DFT results

- bare rutile TiO2(110), ordered monolayer of the thiol C6H5F9S (R-SH → RS* + H*, R = 1H,1H,2H,2H-perfluorohexyl, H* on a surface anion): BEEF-vdW on rev-vdW-DF2 geometries (remark: not checked against measurements; sensitive to the slab's thickness; a small difference, which magnifies errors) energy change per molecule added on taking the packing density from 2.09 to 2.61 per nm² (negative if energy is released) -0.6 eV
- bare monoclinic ZrO2(001) substrate, ordered monolayer of the sulfonic acid C8H18O3S (R-SO3H → RSO3* + H*, R = octyl, H* on a surface anion): r2SCAN+rVV10 on rev-vdW-DF2 geometries (remark: not checked against measurements; the surface may rebuild to a lower form; a small difference, which magnifies errors; at one density or more, includes a rearrangement of the surface) energy change per molecule added on taking the packing density from 2.48 to 3.73 per nm² (negative if energy is released) -3.5 eV